When a (110)-oriented film of AgAuTa (thickness of about 8 Å, with substitution of the outermost Ag by Mg) is calculated with HSE06, the computed band-gap energy is 0.00 eV.